Calculated properties

HSE06 predicts that HfTi2Ru3Al6 (Imm2) has a calculated lowest direct bandgap of 0.718 eV.